When the reaction C=C + HBr → C(Br)-CH of one molecule with one C=C bond in amorphous hydrogenated carbon (a-C:H) containing 36 at.% hydrogen (C96H54 model) (at one 1.34 Å bond picked as typical, with the attacked C bonded to 1 H and 2 C, and the double bond's other C to 3 C at angles of 113° and 127° to the bond, at the transition state) is calculated with r2SCAN+rVV10 (remark: the glass is a bond-switching model; the highest of 2 saddles), the imaginary wavenumber with the rest of the glass held still is 141 cm-1, the distance from the attacked C to the double bond's other C is 1.44 Å, the distance from the attacked C to the molecule's Br is 2.79 Å, the distance from the molecule's Br to the transferred H is 2.19 Å and the distance from the double bond's other C to the transferred H is 1.12 Å. When the reaction Zn-O + H2 → Zn-H + H-O of one molecule with one Zn-O bond in glassy Zn2SiO4 (at a typical 1.87 Å Zn–O bond (attacked Zn with CN = 4 to O, leaving O bound to 1 Si + 2 Zn, angles 111° and 127° to the bond), at the saddle point) is calculated with r2SCAN+rVV10 (remark: a learned potential made the glass; reducing the cations instead may be far more favourable), the Bader charge of the attacked Zn is 1.25 e, the Bader charge of the leaving O is -1.44 e, the Bader charge of the molecule's attacking H is -0.33 e and the Bader charge of the transferred H is 0.44 e. When the (Sn_Zn–H_i) defect complex in wurtzite ZnO in P6_3mc, no. 186 (total magnetic moment 1 μB for q = +2 and 0 μB for q = +1) is calculated with HISS (remark: one charge is never the lowest (negative U); the pair isn't bound at some charges; such values missed their lab check), the emission width at 0 K (electron capture at charge +2) is 0.45 eV. We ran LAK on r2SCAN geometries on an In atom (bonded to 6 O; 2.89 Å from the defect) at interstitial H (charge +1; as a hydroxyl; nearest metals Ga at 2.4 Å, Zn at 2.4 Å, Zn at 2.6 Å, In at 2.6 Å and In at 2.7 Å) in non-crystalline In–Ga–Zn oxide with [In]:[Ga]:[Zn] = 3:2:1 (remark: such values missed their lab check, which had only other elements; a learned potential made the glass) and found that its quadrupole coupling C_Q of ¹¹⁵In is 149 MHz. We ran r2SCAN molecular dynamics on the recoil ejection of Si(NH3) from the surface of β-Si3N4(0001) with 6.0 NH2 and 6.0 NH per nm², then modified (added HCl: 0.7 per nm²) (kick along the outward normal to the group Si(NH3) as a whole, which has 3 Si-N bonds to the surface and whose Si lies 2.70 Å below the highest atom, 1.50 nm² cell at 0 K, one trajectory after a recoil of 33.18 eV, the departing fragment being the kicked atoms with any ligands that hung on them, less any that have broken away) and found that its kinetic energy of the departing fragment along the normal (at 38.03 fs) is 12.68 eV, its kinetic energy of the departing fragment along the normal (at 45.33 fs) is 11.04 eV, its kinetic energy of the departing fragment along the normal (at 69.95 fs) is 2.19 eV, its kinetic energy of the departing fragment along the normal (at 84.3 fs) is 1.98 eV and its kinetic energy of the departing fragment along the normal (at 97.09 fs) is 1.86 eV. We ran HSE06-D3//r2SCAN+rVV10 on CF2 adsorbed on bare Ge(111), with adatoms and rest atoms (2×2) (coverage 0.60 per nm², intact) (remark: the same calculation in r2SCAN+rVV10 missed its lab check; at best metastable, as a reacted form is lower in r2SCAN+rVV10; a bond of the surface opens) and found that its adsorption energy (negative if bound) is -1.92 eV. We ran rev-vdW-DF2 on an ordered monolayer of the carboxylic acid C7HF5O2 (R-COOH → RCOO* + H*, R = pentafluorophenyl, H* on a surface anion) on unmodified HfO2(001) in the monoclinic phase (2.53 molecules/nm², 2 per cell) (remark: this kind of calculation missed its lab check; such changes were mostly too negative; the surface may rebuild to a lower form; includes a rearrangement of the surface) and found that its change in work function on coating (the step in the vacuum level, with no band bending) is -0.89 eV. We ran DFT-r2SCAN on an In atom (bonded to 6 O; 2.63 Å from the defect) at interstitial H (charge -1; as a hydroxyl; nearest metals Ga at 2.3 Å, Ga at 2.5 Å, Ga at 2.6 Å, Zn at 2.6 Å and In at 2.6 Å) in non-crystalline In–Ga–Zn oxide with [In]:[Ga]:[Zn] = 2:1:2 (remark: such values missed their lab check, which had only other elements; a learned potential made the glass; metals trap two of the electrons, and in HSE06 such forms are almost never as stable as charge +1; includes a lasting rearrangement of the glass) and found that its quadrupole coupling C_Q of ¹¹⁵In is 207 MHz and its field-gradient asymmetry η is 0.52. When the band of the skeletal bend at CH bonded to two C and Ir (mixed with the antisymmetric Ir-C stretch of CH bonded to two C and Ir; the 3rd highest in wavenumber of 4 such; one mode per cell) at the reacting site after the step RuCp2 → Ru(C5H5)* + C5H5* on uncovered (111) face of iridium (A_cell = 1.0 nm²) is calculated with r2SCAN+rVV10 (remark: the product may have lower forms), the share of the named motion in the band is 78 %. We ran DFT-r2SCAN on an O atom (bonded to 2 In and 2 Zn; 3.01 Å from the defect) at an O vacancy with one H 2.3 Å away (charge -1; as H on metal; the missing O was bonded to 1 In and 3 Zn; the metals nearest to the vacant site are In at 1.9 Å, Zn at 2.0 Å, Zn at 2.2 Å, Zn at 2.2 Å and In at 3.0 Å) in amorphous In-Zn oxide (In:Zn = 1:1) (remark: such values missed their lab check; a learned potential made the glass; it may ionize in a larger cell; metals trap two of the electrons, and in HSE06 such forms are almost never as stable as charge +1) and found that its quadrupole coupling C_Q of ¹⁷O is 1.95 MHz and its field-gradient asymmetry η is 0.80. We ran LC-ωPBE-D3(BJ)/SMD//B3LYP-D4 on the aqueous cleavage of the Si-O bond of SiF3-OSi(OH)3 (a cluster model of SiO2) by HF (4 further explicit waters, etchant at 1 mol/L, associative path) (remark: this method missed its lab check; the change with temperature is unreliable) and found that its log10 of the Eyring rate per bond in s⁻¹ (80 °C, 1 mol/L of etchant) is 7.1. When the oxidation of the Ge–Si bond in SiGe (modeled by the cluster Ge(SiH3)2(OH)-SiH3) by H2O2 combined with NH3 in aqueous solution (3 extra explicit H2O, preassociated etchant at 1 mol/L, multistep oxidation) is calculated with LC-ωPBE-D3(BJ)/SMD//B3LYP-D4 (remark: this method missed its lab check; ωB97M-V's barriers for Ge and SiGe are far above those from measured etch rates), the Gibbs energy barrier at 25 °C (largest rise from the reactants or any minimum reached first) is 80.2 kJ/mol and the log10 of the Eyring rate per bond in s⁻¹ (25 °C, 1 mol/L of preassociated etchant) is -1.3.